Crystal	Symmetry	Case	Functional	Result	measured
Zr12Tl3Sn(411) slab	Im-3m	-	r²SCAN	surface energy per unit area 1.75 J m-2	-
YB6	Pm-3m	-	r²SCAN	root-mean-square Fermi speed ⟨v_F²⟩^(1/2) 10.57 10⁵ m/s; plasma frequency ω_p along a 5.90 eV; plasma frequency along the b axis 5.90 eV; Drude plasma frequency for E ∥ c 5.90 eV	-
Ca2Cu7Al3	P2/m	-	r²SCAN	G 47 GPa; Young modulus 122 GPa	-
YAu2Zn3(11-22) slab	P6/mmm	-	r²SCAN	surface energy per unit area 1.29 J m-2	-
tetragonal GeS2	I-42d	-	PBEsol	density 3.22 g/cc	GeS2 (orthorhombic, Fdd2): density = 3.01 g/cm³ (298 K)
Hf3N(0001) slab	P6322	-	r²SCAN	surface energy per unit area 2.42 J m-2	-
ordered CdSe0.2S0.8	R3m	-	strained cells' levels (r2SCAN, without spin-orbit coupling)	deformation potential Ξ of the conduction band 3.9 eV	-
half-Heusler HfNiSn	F-43m	-	HSE06 with spin-orbit coupling	m*_DOS,e (n side) 1.22 m0; calculated E_g^dir − E_g 0.83 eV	-
ordered Ti2In0.5Al0.5N	Pmma	-	r²SCAN	G 113 GPa; Young modulus 274 GPa	-
In3AsSe3	Cm	-	r2SCAN+rVV10	lattice thermal conductivity κ_a at 300 K from r2SCAN BTE calculations 1.88 W m⁻¹ K⁻¹; b-axis κ_l at T = 300 K obtained by solving the BTE with the r²SCAN functional 3.46 W m⁻¹ K⁻¹; lattice thermal conductivity κ_L in the c direction at 300 K from the phonon BTE with the r2SCAN functional 1.72 W m⁻¹ K⁻¹; Λ_50 at 300 K (phonon BTE, r2SCAN) 21.5 nm; r2SCAN-BTE orientationally averaged lattice thermal conductivity at 300 K in the isotopically pure limit 2.35 W m⁻¹ K⁻¹; proportion of heat-carrying phonon scattering due to four-phonon interactions in an r2SCAN BTE calculation at 300 K 34.1 %	-
ordered AgIn0.5Al0.5O2	P-3m1	-	r²SCAN	highest principal lattice thermal conductivity (LTC) at 300 K from an r2SCAN phonon BTE calculation 18.13 W m⁻¹ K⁻¹	-
Zr2Al3	Fdd2	spin-orbit: if heavy	phonons alone in r2SCAN, at 300 K	resistivity due to phonon scattering at 300 K, calculated with the r2SCAN functional and any correction for spin-orbit interaction 35.62 μΩ·cm; r2SCAN electron mean free path at 300 K, including any spin-orbit correction 6.0 nm	-